{"formula": "the gas-phase dissociative ionization e⁻ + NbF5(NMe3) → NbF4(NMe3)⁺ + F + 2 e⁻", "xc": "B2GP-PLYP-D3(BJ)//ωB97X-D3(BJ)", "remark": "not checked against measurements", "thermochemical threshold at 0 K [eV]": 12.18}
{"formula": "gas-phase dissociative ionization e⁻ + P(NEtMe)2(OH) → P(NEtMe)(OH)⁺ + NEtMe + 2 e⁻", "xc": "B2GP-PLYP-D3(BJ)//ωB97X-D3(BJ)", "remark": "not checked against measurements", "thermochemical threshold at 0 K [eV]": 8.80}
{"formula": "gas-phase DEA channel Cr(CO)5(N2) + e⁻ → Cr(CO)5⁻ + N2", "xc": "PBE0-D3(BJ)//ωB97X-D3(BJ)", "remark": "not checked against measurements", "thermochemical threshold at 0 K [eV]": -1.28}
{"formula": "gas-phase dissociative electron attachment e⁻ + LaCp2H → LaCp2 + H⁻", "xc": "PBE0-D3(BJ)//ωB97X-D3(BJ)", "remark": "not checked against measurements", "thermochemical threshold at 0 K [eV]": 2.18}
{"formula": "gas-phase dissociative ionization e⁻ + Si(NMe2)2(OEt) → Si(NMe2)(OEt) + NMe2⁺ (rearranged) + 2 e⁻", "xc": "ωB97M-V//ωB97X-D3(BJ)", "remark": "not checked against measurements", "thermochemical threshold at 0 K [eV]": 7.49}
{"formula": "electron-impact appearance of Cl⁺ from gaseous AlCl3(thf), with neutral AlCl2(thf) and 2 e⁻ as co-products", "case": "thf: tetrahydrofuran", "xc": "CCSD(T)//ωB97X-D3(BJ)", "remark": "not checked against measurements", "thermochemical threshold at 0 K [eV]": 18.29}
{"formula": "the gas-phase ion-pair formation e⁻ + CoCp(CO)(CNMe) → Co(CO)(CNMe)⁺ + Cp⁻ + e⁻", "case": "CNMe: methyl isocyanide", "xc": "PBE0-D3(BJ)//ωB97X-D3(BJ)", "remark": "not checked against measurements", "thermochemical threshold at 0 K [eV]": 7.22}
{"formula": "gas-phase dissociative ionization e⁻ + AsMe2(NEt2) → AsMe(NEt2)⁺ + CH3 + 2 e⁻", "xc": "CCSD(T)//ωB97X-D3(BJ)", "remark": "not checked against measurements", "thermochemical threshold at 0 K [eV]": 8.73}
{"formula": "gas-phase dissociative ionization e⁻ + SeMe(OtBu) → Se(OtBu) + CH3⁺ + 2 e⁻", "xc": "CCSD(T)//ωB97X-D3(BJ)", "remark": "not checked against measurements", "thermochemical threshold at 0 K [eV]": 12.32}
{"formula": "the gas-phase dissociative ionization e⁻ + Co(CO)2(NO)(PH3) → Co(CO)(NO)(PH3) + CO⁺ + 2 e⁻", "xc": "CCSD(T)//ωB97X-D3(BJ)", "remark": "not checked against measurements; some of this molecule's thresholds have a large triples correction", "thermochemical threshold at 0 K [eV]": 15.77}
{"formula": "gas-phase dissociative ionization e⁻ + TeH(NHtBu) → TeH + NHtBu⁺ (rearranged) + 2 e⁻", "xc": "r2SCAN-D4//ωB97X-D3(BJ)", "remark": "not checked against measurements", "thermochemical threshold at 0 K [eV]": 6.79}
{"formula": "the gas-phase dissociative ionization e⁻ + SnMe2(CF3) → SnMe2 + CF3⁺ + 2 e⁻", "xc": "CCSD(T)//ωB97X-D3(BJ)", "remark": "not checked against measurements", "thermochemical threshold at 0 K [eV]": 10.75}
{"formula": "gas-phase dissociative ionization e⁻ + Htriaz → CH3CHNNNHCH(CH3)2 + CH3⁺ + 2 e⁻", "case": "parent molecule: 1,3-diisopropyltriazene", "xc": "CCSD(T)//ωB97X-D3(BJ)", "thermochemical threshold at 0 K [eV]": 12.83}
{"formula": "the gas-phase dissociative electron attachment e⁻ + B(NH2)(NHtBu)2 → B(NH2)(NHtBu)⁻ + NHtBu", "xc": "PBE0-D3(BJ)//ωB97X-D3(BJ)", "remark": "not checked against measurements", "thermochemical threshold at 0 K [eV]": 4.78}
{"formula": "gas-phase ion-pair formation e⁻ + NbCl5(SMe2) → NbCl5⁻ + Me2S⁺ + e⁻", "xc": "B2GP-PLYP-D3(BJ)//ωB97X-D3(BJ)", "remark": "not checked against measurements", "thermochemical threshold at 0 K [eV]": 6.44}
{"formula": "the gas-phase dissociative ionization e⁻ + Ti(NHMe)(NMe2)3 → Ti(NMe2)3⁺ + NHMe + 2 e⁻", "xc": "B2GP-PLYP-D3(BJ)//ωB97X-D3(BJ)", "remark": "not checked against measurements", "thermochemical threshold at 0 K [eV]": 9.09}
{"formula": "gas-phase dissociative ionization e⁻ + MnCp(C2H4)(CO)2 → Mn(C2H4)(CO)2⁺ + Cp + 2 e⁻", "xc": "r2SCAN-D4//ωB97X-D3(BJ)", "remark": "not checked against measurements; the double hybrid and the other functionals disagree", "thermochemical threshold at 0 K [eV]": 10.72}
{"formula": "gas-phase dissociative electron attachment e⁻ + Si(NMe2)2(OMe) → Si(NMe2)(OMe) + NMe2⁻", "xc": "CCSD(T)//ωB97X-D3(BJ)", "remark": "not checked against measurements", "thermochemical threshold at 0 K [eV]": 1.38}
{"formula": "polar dissociation of an isolated WCl2Br3 molecule to WCl2Br2⁺ and Br⁻ by electron impact", "xc": "CCSD(T)//ωB97X-D3(BJ)", "remark": "not checked against measurements; some of this molecule's thresholds have a large triples correction", "thermochemical threshold at 0 K [eV]": 6.74}
{"formula": "gas-phase ion-pair formation e⁻ + AcOnBu → CH3C(O)OCH2⁻ + nPr⁺ (rearranged) + e⁻", "case": "parent molecule: butyl acetate", "xc": "CCSD(T)//ωB97X-D3(BJ)", "remark": "not checked against measurements", "thermochemical threshold at 0 K [eV]": 10.52}
{"formula": "gas-phase dissociative ionization e⁻ + Ga(NMe2)3 → Ga(NMe2)2 + NMe2⁺ (rearranged) + 2 e⁻", "xc": "B2GP-PLYP-D3(BJ)//ωB97X-D3(BJ)", "remark": "not checked against measurements", "thermochemical threshold at 0 K [eV]": 8.94}
{"formula": "the gas-phase dissociative ionization e⁻ + SiCl2(NEt2) → SiCl(NEt2) + Cl⁺ + 2 e⁻", "xc": "CCSD(T)//ωB97X-D3(BJ)", "remark": "not checked against measurements", "thermochemical threshold at 0 K [eV]": 15.52}
{"formula": "gas-phase dissociative electron attachment e⁻ + LaH(OiPr)2 → La(OiPr)2 + H⁻", "xc": "ωB97M-V//ωB97X-D3(BJ)", "remark": "not checked against measurements", "thermochemical threshold at 0 K [eV]": 2.12}
{"formula": "gas-phase dissociative ionization e⁻ + Ti(NH2)(NMe2)2 → Ti(NH2)(NMe2) + NMe2⁺ (rearranged) + 2 e⁻", "xc": "B2GP-PLYP-D3(BJ)//ωB97X-D3(BJ)", "remark": "not checked against measurements; a structure keeps a stray imaginary mode", "thermochemical threshold at 0 K [eV]": 9.38}
{"formula": "gas-phase dissociative electron attachment e⁻ + ScCl3(SMe2) → ScCl3⁻ + Me2S", "xc": "CCSD(T)//ωB97X-D3(BJ)", "remark": "not checked against measurements", "thermochemical threshold at 0 K [eV]": -0.33}
{"formula": "gas-phase ion-pair formation e⁻ + PCl2(SMe) → PCl2⁻ + SMe⁺ (rearranged) + e⁻", "xc": "PBE0-D3(BJ)//ωB97X-D3(BJ)", "remark": "not checked against measurements", "thermochemical threshold at 0 K [eV]": 9.14}
{"formula": "gas-phase dissociative electron attachment e⁻ + Se(NH2)(NHtBu) → Se(NH2) + NHtBu⁻", "xc": "r2SCAN-D4//ωB97X-D3(BJ)", "remark": "not checked against measurements", "thermochemical threshold at 0 K [eV]": 1.35}
{"formula": "gas-phase ion-pair formation e⁻ + CoCp(NMe3) → Co(NMe3)⁺ + Cp⁻ + e⁻", "xc": "r2SCAN-D4//ωB97X-D3(BJ)", "remark": "not checked against measurements; an electronic state is unsure", "thermochemical threshold at 0 K [eV]": 7.72}
{"formula": "gas-phase dissociative electron attachment e⁻ + SbMe2Ph → SbMe2 + Ph⁻", "xc": "r2SCAN-D4//ωB97X-D3(BJ)", "remark": "not checked against measurements", "thermochemical threshold at 0 K [eV]": 1.85}
{"formula": "gas-phase dissociative ionization e⁻ + Nb(O)H(OiPr)2 → Nb(O)H(OiPr)⁺ (rearranged) + OiPr + 2 e⁻", "xc": "ωB97M-V//ωB97X-D3(BJ)", "remark": "not checked against measurements; a ground state's spin is unsure", "thermochemical threshold at 0 K [eV]": 12.19}
{"formula": "gas-phase dissociative ionization e⁻ + V(NHMe)4 → V(NHMe)3⁺ + NHMe + 2 e⁻", "xc": "PBE0-D3(BJ)//ωB97X-D3(BJ)", "remark": "not checked against measurements", "thermochemical threshold at 0 K [eV]": 9.24}
{"formula": "NCO⁻ formation from V(NCO)4 by gas-phase DEA with loss of neutral V(NCO)3", "xc": "ωB97M-V//ωB97X-D3(BJ)", "remark": "not checked against measurements; far from the other functionals; a structure keeps a stray imaginary mode", "thermochemical threshold at 0 K [eV]": -0.43}